DFT results

Formula, Symmetry, Case, Method, Remark, Result
ordered NbW0.8Mo0.2, "P4/mmm, #123", -, PBEsol, -, frequency of the lowest Γ-point optical mode (negative values denote imaginary frequencies) 47.22 cm⁻¹
ordered In0.5Ga0.5O, "R-3m, #166", "(11-20) surface plane, thickness t = 4.5 Å", SevenNet-0 (machine-learned potential), -, surface formation energy 0.69 J/m^2
ordered CdS0.75Te0.25, "Pm, #6", "neutral Cd monovacancy (VCd) (site 2 of 4), 32-site supercell, all Δμ = 0 relative to the elemental phases", MACE-MPA-0 (machine-learned potential), -, E_form 2.17 eV
TiAu9, "C2/m, #12", "(010) surface plane, thickness t = 6.0 Å", PET-OMat-S (machine-learned potential), -, surface formation energy 1.08 J/m^2
Rb2TeBrCl3I2, Cm, -, LAK, doubtful: it includes the strain energy of another functional's geometry, E_f -1.34 eV atom⁻¹
Hf4NiPd7Sn4, "P-43m, #215", -, rev-vdW-DF2, doubtful: it includes the strain energy of another functional's geometry, "E_mix (ref. HfPd2Sn and HfNi2Sn, both Fm-3m) 8.704 meV atom⁻¹"
Sr5N2Se2, "C2/m, #12", -, LDA, -, conduction-band effective mass 0.23 m₀
rutile-type SiO2, -, "Zn-for-Si substitution (ZnSi), 1 in every 8 substituted", MS-PBEl, doubtful: it includes the strain energy of another functional's geometry, substitutional energy 8.02 eV
GaAl7P7As, "Cm, #8", "Sn-for-Al substitution (SnAl) (site 1 of 7), 1 in every 14 substituted", PET-MAD-S 1.6+D3(BJ) (machine-learned potential), -, substitutional energy 1.42 eV
HfTi2Te6, P-31m, -, r2SCAN+SOC, -, DOS within ~0.2 eV of E_F 0.415 states/eV per atom
Mo2CoNi2Si4, "P-3m1, #164", "(11-20) surface plane, thickness t = 7.5 Å", HSE06, -, DOS within ~0.2 eV of E_F 0.530 states/eV per atom
Ba8Au2P2TeSeS2, "Pm, #6", -, HSE06, -, calculated band gap 0.98 eV